monoclinic HfO2(010) between TiN(001) electrodes with 3.7 more O per nm², O atom (bonded to 1 Al at 1.84 Å and 2 Hf at 2.04 to 2.22 Å; bonded to the added Al; 2.0 Å into the monoclinic HfO2(010) from the electrode's outer plane) at Al on Ti's site (in the electrode's outer plane) in a stack by LAK ΔSCF on r2SCAN geometries (remark: atoms' shifts narrowly missed their lab check; one small model of the interface; the shift's zero is unsure by a few tenths of an eV) => O 1s CLS vs. the average BE 3–5.5 Å from the metal in defect-free m-HfO₂(010) -0.17 eV